We ran transition-state theory on r2SCAN+rVV10 on a single Co adatom on the Ta(110) surface whose outermost layer is one-quarter Mg (remark: not checked against measurements; functionals disagree on its spin; the added element's arrangement is assumed; the prefactor is assumed, and may be tenfold off) and found that its Γ$_{ex}$ per path for adatom exchange with a surface atom at 25 °C is 2.2e-06 s⁻¹, its Γ$_{ex}$ per path for adatom exchange with a surface atom at 100 °C is 0.011 s⁻¹, its Γ$_{ex}$ per path for adatom exchange with a surface atom at 250 °C is 180 s⁻¹ and its Γ$_{ex}$ per path for adatom exchange with a surface atom at 400 °C is 39000 s⁻¹. We ran DFT (r2SCAN) on a boron-on-nitrogen antisite in c-BN (charge +4, atom: N with 5 B at 1.53 to 1.80 Å, 1.6 Å from the defect) and found that its N Bader charge q (ground state) is -2.29 e and its Δq$_{Bader}$(N) relative to the pristine bulk is -0.10 e. When Cl transport along the (11$\bar{2}$1)/[1$\bar{1}$00] symmetric tilt grain boundary in hexagonal close-packed Ru is calculated with RPBE (remark: the same calculation in r2SCAN missed its lab check), the ΔE for moving the solute from its most stable bulk Ru site to the segregation site (negative = downhill) is -1.00 eV. We ran HISS + transition-state theory with a kT/h prefactor on an O vacancy near the interface of an amorphous Al$_2$O$_3$ layer on a MoS$_2$ monolayer (2.1 Å into the amorphous Al2O3 from interface 1, total charge 0, reaction: the O vacancy + H2 → 2 H on its cations) (remark: one path at one site in one model; may include a change elsewhere in the stack; not checked against measurements) and found that its log10 of the zero-point-energy-corrected forward reaction frequency in Hz (s⁻¹) at 125 °C is 5.8, its log10 of the zero-point-energy-corrected forward reaction frequency in Hz (s⁻¹) at 400 °C is 8.9, its log10 of the ZPE-corrected reverse rate constant in s⁻¹ at 125 °C is -8.5 and its log10 of the ZPE-corrected reverse rate constant in s⁻¹ at 400 °C is 0.5. When 3C-SiC (F-43m) with V on 1.56% of the Si sites (7.6×10²⁰ cm⁻³) (periodic array of neutral dopants, at the undoped r2SCAN lattice, site symmetry -42m, no spin-orbit coupling) is calculated with DFT (r2SCAN) (remark: not checked against measurements; another form is close in energy, and other methods may prefer it), the electron–dopant scattering potential (rms matrix element × cell volume) for states 1.44 Å⁻¹ apart and 0.00 eV from the band edge is 4 eV Å³. When an In atom (with a share of the trapped electrons; neighbours O at 2.09, 2.09, 2.20 and 2.47 Å; nearest metal Zn at 2.66 Å; 1.92 Å from the defect) at an O vacancy holding one H (charge -1; as H on metal; the missing O was bonded to 2 In and 2 Zn; nearest metals Zn at 1.8 Å, In at 1.9 Å, In at 1.9 Å, Zn at 2.5 Å and Zn at 3.1 Å) in amorphous In-Ga-Zn oxide (In:Ga:Zn = 5:1:6) is calculated with DFT (r2SCAN) (remark: a learned potential made the glass; the structure isn't a minimum in HSE06; metals trap two of the electrons, and in HSE06 such forms are almost never as stable as charge +1), the increase in s-electron count within the atomic sphere relative to the same atom without the defect is 0.09. When a complex of an arsenic-on-boron antisite and an arsenic-on-boron antisite in cubic AsB [F$\bar{4}$3m] (in its lowest form at each charge) is calculated with hybrid DFT (HSE06) (remark: it may have changed its form; not checked against measurements), the formation energy shift for q = 0 under -2% in-plane biaxial strain on (001), energetically preferred orientation is 632 meV and the formation energy shift for q = 0 under +2% in-plane biaxial strain on (001), energetically preferred orientation is -1110 meV. We ran G0W0@ωB97X-D3(BJ)//ωB97X-D3(BJ) on gaseous Ti(NHMe)(NMe2)3 (name: tris(dimethylamido)(methylamido)titanium) (remark: not checked against measurements) and found that its electron binding energy of occupied level 19, numbered downward from the highest with degenerate levels taken together is 26.8 eV. When zirconium substituting for aluminum near the interface of amorphous ZrO$_2$ on amorphous Al$_2$O$_3$ (5.0 Å into the amorphous Al2O3 from interface 1, at a site bonded to 5 O) is calculated with TASK (remark: one site in one model; shallow levels aren't counted), the q for E$_{VBM}$ ≤ E$_F$ ≤ E$_{CBM}$ in a-ZrO$_2$ is 1 e. When a shorted FeCAP made of (001)-oriented Pca21 Hf$_{0.5}$Zr$_{0.5}$O$_2$ and (111)-oriented, titanium-terminated TiN electrodes (8 cation planes thick, ordered alloy, rock-salt TiN strained to fit the film, single domain, polarization counted from cubic fluorite, with Si in place of all the outermost cations at its top interface) is calculated with RPBE on r2SCAN+rVV10 geometries (remark: not checked against measurements; an interface reacted; such voltages were far off in lab checks, mostly with the wrong sign), the V$_{built}$-in (top-electrode minus bottom-electrode electron barrier, zero electric displacement) is 0.45 V. When an In atom (neighbours O at 2.15, 2.16, 2.21, 2.22, 2.26 and 2.31 Å; nearest metal Zn at 2.98 Å; 5.68 Å from the defect) at an O vacancy holding one H (charge 0; as H on metal; the missing O was bonded to 1 In and 3 Zn; nearest metals Zn at 1.9 Å, Zn at 2.2 Å, Zn at 2.2 Å, In at 2.7 Å and Zn at 3.1 Å) in non-crystalline In-Zn oxide of metal composition In:Zn = 1:5 is calculated with DFT (r2SCAN) (remark: a learned potential made the glass; it may ionize in a larger cell; this form is never the stable one in HSE06), the s-orbital spin population in the atom's PAW sphere is 0.002 electrons, the l = 1 projected spin population in the atom's PAW augmentation sphere is 0.000 electrons and the d contribution to the atomic spin moment inside the PAW sphere is 0.000 electrons. We ran HSE06 ΔSCF on an N atom (bonded to 3 Si at 1.72 to 1.79 Å; 3.2 Å from the defect's centre; 0.9 Å into the amorphous SiO2 from the interface) at an N vacancy with added Cl (charge +2; 1.9 Å into the amorphous SiO2 from the interface) in a stack of SiO2 on Si3N4 (remark: atoms' shifts narrowly missed their lab check; one small model of the interface; atoms move off their sites) and found that its N 1s BE shift vs. the same atom without the defect is 1.86 eV. We ran r2SCAN+rVV10 on an As dangling-bond defect (two Ga back bonds) in the near-interface region of the Al2O3/GaAs(001) stack with As-terminated GaAs (0.7 Å into the GaAs from interface 1, the upper As-terminated (001) face of GaAs against Al2O3, total charge 0, reaction: among the atoms of As-H + H2O, a step that breaks As-H and O-H and forms As-As, Al-O and H-H) (remark: one path at one site in one model; a more direct path may be much lower; not checked against measurements) and found that its forward barrier height is 0.33 eV and its activation energy for the reverse reaction, E$_a$,r is 0.99 eV. We ran RPBE//rev-vdW-DF2 on SiCl$_4$* → SiCl$_3$* + Cl* on Ru/Si-terminated CsCl-type RuSi(110) with 12.3 O/nm² preadsorbed (0.97 nm² cell) (remark: the surface itself rearranges; the layer rearranges into a lower form than its reference; an adsorbed state may be short-lived; the layer has a lower arrangement that the search missed; counts from the reactant's rearranged layer; the search may have missed a lower arrangement of the layer; may include a further rebuilding of the surface; only an estimate, as no saddle converged; DFT didn't follow the whole path; the reactant is unbound in this method, so this means little) and found that its E$_{TS}$ − E$_{IS}$, with the adsorbed reactant as initial state is 2.36 eV. When vacancy-mediated migration of chromium in CMo$_2$ [Pbcn] (on Mo's site, paired with a vacancy of Mo, axes a < c < b, rich limits set by the pure elements or spontaneous vacancies, ignoring other compounds) is calculated with PBEsol on r2SCAN geometries (remark: the same calculation in r2SCAN missed its lab check; diffusion in real samples may be far faster), the Mo-rich activation energy for diffusion via equilibrium vacancies is 5.59 eV and the C-rich activation energy for diffusion via equilibrium vacancies is 5.29 eV. We ran DFT (r2SCAN) on wurtzite CdS (P63mc) with Br on 6.25% of the S sites (1.2×10²¹ cm⁻³) (periodic array of neutral dopants, at the undoped r2SCAN+rVV10 lattice, no spin-orbit coupling) (remark: not checked against measurements) and found that its number of free electrons per dopant atom is 1.